r2SCAN+rVV10 run on K₄ZnAs₂ (R-3m), 300 K finished: frequency at 50% cumulative lattice thermal conductivity = 35 1/cm, frequency at 90% cumulative lattice thermal conductivity = 78 1/cm